{"compound": "orthorhombic FePtSi2", "space_group": "Pmc21", "system": "double counting: fixed, bands: pbesol, kelvin: 600", "method": "PBEsol+DMFT at 600 K with a fixed double counting", "magnetic-ion PDOS normalized to the total DOS at the poorer DMFT gap edge (0 when the gap is absent or determined by a wide band) [%]": 0.00}
{"compound": "orthorhombic CuLi2O2", "space_group": "Immm", "system": "double counting: following, bands: pbesol, kelvin: 600", "method": "PBEsol+DMFT at 600 K", "magnetic-ion PDOS normalized to the total DOS at the poorer DMFT gap edge (0 when the gap is absent or determined by a wide band) [%]": 34}